Task: estimate the r2SCAN+rVV10 result for the reaction P-O + NH3 → P-NH2 + H-O of one molecule with one P-O bond in phosphosilicate glass with one P to eight Si (modelled as Si32P4O74) (at one 1.56 Å bond picked as typical, with the attacked P bonded to 4 O, and the leaving O to 1 P and 1 Si at an angle of 143° to the bond) (remark: the glass is a bond-switching model; other bonds change too).
Answer: ZPE(pre-reaction complex) − ZPE(free molecule) − ZPE(empty glass) 0.15 eV